Computed values

SevenNet-0 (machine-learned potential) gives ZrAl2BaO6 (space group I-42m, no. 121) a frequency of the lowest Γ-point optical mode (negative values denote imaginary frequencies) of -210.8 1/cm.
PET-OMat-S (machine-learned potential) gives RbGeBrI2 (space group Cm, no. 8) (uniaxial [001] strain of +2.4%) a frequency of the lowest Γ-point optical mode (negative values denote imaginary frequencies) of 10.17 1/cm.
DFT (PBEsol) gives HfSiS (space group P4/nmm, no. 129) a frequency of the lowest Γ-point optical mode (negative values denote imaginary frequencies) of 103.3 1/cm.
DFT (PBE) gives BNbC2 (space group R3m, no. 160) a frequency of the lowest Γ-point optical mode (negative values denote imaginary frequencies) of 160.8 1/cm.
SevenNet-l3i5 (machine-learned potential) predicts that ordered Ge0.5Sn0.5S0.75Se0.25 (space group Cm, no. 8) has a frequency of the lowest Γ-point optical mode (negative values denote imaginary frequencies) of 51.04 1/cm.
PET-OMat-S (machine-learned potential) predicts that cobalt disilicide (space group P4/mmm, no. 123) has a frequency of the lowest Γ-point optical mode (negative values denote imaginary frequencies) of 194.4 1/cm.
PET-MAD-S 1.6 (machine-learned potential) gives B1 lithium chloride (uniaxial [111] strain of -1%) a frequency of the lowest Γ-point optical mode (negative values denote imaginary frequencies) of 192.9 1/cm.
PBE+D3(BJ) gives Si2CGe (space group P-4m2) (-2% biaxial strain in the (001) plane) a frequency of the lowest Γ-point optical mode (negative values denote imaginary frequencies) of 133.8 1/cm.
MACE-MPA-0 (machine-learned potential) predicts that a 2D slab of indium(II) telluride has a frequency of the lowest Γ-point optical mode (negative values denote imaginary frequencies) of 32.32 1/cm.
PET-MAD-S 1.6 (machine-learned potential) gives tungsten(VI) sulfide (space group P4/nmm, no. 129) a frequency of the lowest Γ-point optical mode (negative values denote imaginary frequencies) of -106.6 1/cm.
DFT (LDA) gives Ge5Si (space group Imm2) (+1.5% biaxial strain in the (001) plane, other dimensions held) a frequency of the lowest Γ-point optical mode (negative values denote imaginary frequencies) of 83.88 1/cm.
PET-OMat-S (machine-learned potential) gives Sc5Lu3Se (space group P-62m, no. 189) a frequency of the lowest Γ-point optical mode (negative values denote imaginary frequencies) of 65.39 1/cm.